{"compound": "TlMgAuSe2", "space_group": "P2/c", "method": "r²SCAN+rVV10", "hole mass (along a) [m_e]": 0.49, "hole mass (along b) [m_e]": 0.78, "hole mass (normal to the ab plane) [m_e]": 1.2}
{"compound": "BaPd2In2", "space_group": "C2/m", "method": "DFT (r2SCAN)", "permittivity at 633 nm (ε1)": -8.8, "permittivity at 633 nm (ε2)": 13}
{"compound": "RbK2Sn2Br7", "space_group": "Imm2", "method": "r²SCAN+rVV10", "mean Bader charge (Rb) [e]": 0.90, "mean Bader charge (K) [e]": 0.83, "mean Bader charge (Sn) [e]": 1.15, "mean Bader charge (Br) [e]": -0.69}
{"compound": "cesium calcium tin bromide Cs2CaSnBr6", "space_group": "Fm-3m", "method": "r²SCAN+rVV10", "electrons per atom (filled shells, Cs 5p)": 6.0, "band centre from the valence band top (filled shells, Cs 5p) [eV]": -7.70, "electrons per atom (filled shells, Sn 5s)": 2.0, "band centre from the valence band top (filled shells, Sn 5s) [eV]": -4.61, "electrons per atom (filled shells, Sn 5p)": 1.4, "electrons per atom (filled shells, Br 4p)": 5.6}
{"compound": "Pt9AgSn2", "space_group": "P4/mmm", "method": "DFT (r2SCAN)", "states at Fermi level with spin-orbit coupling [per eV per atom]": 0.73}
{"compound": "C15H19NO", "space_group": "P-1", "method": "r²SCAN+rVV10", "electron density of states mass [m_e]": 6.0, "effective density of conduction states at 300 K [per cm³]": 3.7e+20, "distance to the next conduction band [eV]": 0.31, "hole mass [m_e]": 6.0, "hole density of states mass [m_e]": 5.3, "effective density of valence states at 300 K [per cm³]": 3.1e+20}
{"compound": "strontium aluminum oxide Sr2Al2O5", "space_group": "Ima2", "method": "DFT (r2SCAN)", "distance to the next valence band [eV]": 0.35}
{"compound": "MgPd3In2 intermetallic", "space_group": "P-3m1", "method": "DFT (r2SCAN)", "reflectance (450 nm) [%]": 31, "reflectance (550 nm) [%]": 49, "reflectance (633 nm) [%]": 78, "reflectance (650 nm) [%]": 82}
{"compound": "Ti2Sn intermetallic", "space_group": "I4/mmm", "method": "DFT (r2SCAN)", "interband ε2 (3 eV)": 15, "interband ε2 (5 eV)": 10}
{"compound": "Sr5(BO3)3F", "space_group": "Pnma", "method": "hybrid DFT (HSE06)", "computed least direct gap [eV]": 5.97, "computed band gap with spin-orbit coupling [eV]": 5.97}
{"compound": "LaPd2Sn2", "space_group": "C2/m", "method": "DFT (r2SCAN)", "absorption of a small sphere in water (400 to 700 nm) [μm²/μm³]": 23, "absorption of a small sphere in water (700 to 1350 nm) [μm²/μm³]": 7.6}
{"compound": "alpha-LiUO2(PO4)", "space_group": "P-1", "method": "DFT (r2SCAN)", "bulk over shear modulus": 1.98, "longitudinal sound speed [km/s]": 3.95, "transverse sound speed [km/s]": 2.17, "mean sound speed [km/s]": 2.42, "Debye temperature [K]": 305, "minimum lattice thermal conductivity [W/(m K)]": 0.83}
{"compound": "Rh2Ir3Pt2", "space_group": "Cmmm", "method": "DFT (r2SCAN)", "reflectance (450 nm) [%]": 76, "reflectance (550 nm) [%]": 78, "reflectance (633 nm) [%]": 79, "reflectance (650 nm) [%]": 79}
{"compound": "rubidium bismuth fluoride Rb3BiF7", "space_group": "Cm", "method": "DFT (r2SCAN)", "field gradient Vzz (Bi) [×10²¹ V/m²]": 9.28, "field gradient's asymmetry (Bi)": 0.38, "quadrupole coupling size (Bi) [MHz]": 94.7, "highest NQR line (Bi) [MHz]": 15.6}
{"compound": "Mg2FeSbO6", "space_group": "P21/m", "method": "r²SCAN+U", "field gradient Vzz (Fe) [×10²¹ V/m²]": -4.21, "field gradient's asymmetry (Fe)": 0.54, "field gradient Vzz (Sb) [×10²¹ V/m²]": 16.5, "field gradient's asymmetry (Sb)": 0.25, "quadrupole coupling size (Sb) [MHz]": 216, "highest NQR line (Sb) [MHz]": 64.1}
{"compound": "TlCuGaF6", "space_group": "C2", "method": "r²SCAN shifted to the HSE06 gap", "refractive index at long wavelengths": 1.51, "electronic permittivity": 2.29, "refractive index at 589 nm": 1.53, "birefringence at long wavelengths": 0.032, "birefringence at 589 nm": 0.035, "Abbe number": 55}
{"compound": "K4OsO6", "space_group": "R-3c", "method": "hybrid DFT (HSE06)", "computed band gap [eV]": 2.78}
{"compound": "CrTiTe4", "space_group": "C2/m", "method": "r²SCAN+rVV10", "shear modulus [GPa]": 17.2, "Young's modulus [GPa]": 44.2, "Poisson ratio": 0.28, "density [g/cm³]": 6.30, "hydrostatic bulk modulus [GPa]": 32.2, "universal anisotropy index": 1.4}
{"compound": "Cs2Cd3Cl8", "space_group": "C2/m", "method": "r²SCAN+rVV10 shifted to the HSE06 gap", "onset of direct absorption at 1 per μm [eV]": 5.38, "computed onset above band gap [eV]": 0.35, "onset of direct absorption at 10 per μm [eV]": 6.14, "direct absorption at 589 nm [per μm]": 0.00, "efficiency of an ideal solar cell 0.5 μm thick by direct absorption [%]": 0.0}
{"compound": "SrPd4In6", "space_group": "I-42m", "method": "DFT (r2SCAN)", "resistivity times mean free path along worst axis [×10⁻¹⁶ Ω m²]": 20.4}
{"compound": "KBaOF", "space_group": "R3m", "method": "r²SCAN shifted to the HSE06 gap", "refractive index at 589 nm (across c)": 1.71, "refractive index at 589 nm (along c)": 1.65}
{"compound": "silver lead chloride AgPb2Cl6", "space_group": "P42/mnm", "method": "r²SCAN+rVV10", "plasma frequency [eV]": 1.49, "rms Fermi velocity [×10⁵ m/s]": 1.93, "resistivity times mean free path [×10⁻¹⁶ Ω m²]": 48.6, "lowest plasma frequency [eV]": 0.49, "highest plasma frequency [eV]": 1.80, "resistivity times mean free path along best axis [×10⁻¹⁶ Ω m²]": 34.0}
{"compound": "SrZnSn(PO4)2", "space_group": "P-1", "method": "r²SCAN shifted to the HSE06 gap", "refractive index at long wavelengths": 1.77, "electronic permittivity": 3.12, "refractive index at 589 nm": 1.80, "birefringence at long wavelengths": 0.046, "birefringence at 589 nm": 0.056, "Abbe number": 30}
{"compound": "C15 YNi2", "method": "DFT (r2SCAN)", "field gradient Vzz (Y) [×10²¹ V/m²]": 0.00, "field gradient Vzz (Ni) [×10²¹ V/m²]": -3.40, "field gradient's asymmetry (Ni)": 0.00, "quadrupole coupling size (Ni) [MHz]": 13.3, "highest NQR line (Ni) [MHz]": 6.66}